First-principles data

spinel ZnIn2O4
functional: HSE06 with spin-orbit coupling where it matters, over all directions
CBM effective mass: 0.24 m₀

zinc-blende MgSe
functional: r²SCAN
CBM effective mass: 0.22 m₀